Within HSE06 hybrid DFT, AlSn5Ge8Te14 (Cm) (middle pair) is found to have a calculated HOMO-LUMO gap of 0.000 eV. Within r2SCAN+D3(BJ)+SOC, a neutral tellurium self-interstitial (Te_i) in Hg3Cd3S5Te (#156) (36-atom cell) is found to have a calculated HOMO-LUMO gap of 0.059 eV. Within HSE06 hybrid DFT, a neutral oxygen vacancy (Vac_O) (site 7 of 8) in lithium trivanadate (LiV3O8) (#11) (48-atom cell) is found to have a calculated HOMO-LUMO gap of 0.000 eV, a net spin magnetic moment per cell of 2 μB and a max. atomic spin moment ms of 1.102 μB. Within DFT (PBEsol), a neutral Zn vacancy (site 1 of 5) in MgZn5S3Te3 (P3m1) (36-atom cell) is found to have a calculated HOMO-LUMO gap of 0.000 eV.